Calculated properties

subsurface F interstitial at the Si-terminated (112) surface of tetragonal WSi2, least strongly bound atom of the F adlayer (4.8 nm⁻², 4 per cell), lowest-energy site at a depth of up to 2.15 Å, other adatoms remaining on the surface | rev-vdW-DF2 (remark: a host atom moved far off its site) | height of F above the clean surface's top atoms -2.08 Å | distance from F to the nearest Si 1.78 Å | distance from F to the nearest W 2.19 Å | distance from F to the nearest other F of the layer 4.55 Å | Bader charge of F -0.91 e
Cu(110) with F at the transition state for inward diffusion, F coverage 1.8 nm⁻², path between the lowest-energy surface site and the lowest-energy site at 2.15–4.3 Å depth | rev-vdW-DF2 (remark: a whole plane shifted sideways, so it may depend on the slab's size; the saddle leads to a state with a displaced host atom) | height of F above the clean surface's top atoms -2.75 Å | distance from F to the nearest Cu 2.11 Å | Bader charge of F -0.75 e